Simulation summary

tetragonal Y3Si2N3O4 (space group No. 119) / r2SCAN meta-GGA / average volume per atom: 10.5 Å³/atom
Ba4SrO5 (space group I4/m), +2.25% shear strain between [110] and [001] / r2SCAN meta-GGA / static dielectric constant κ: 51.5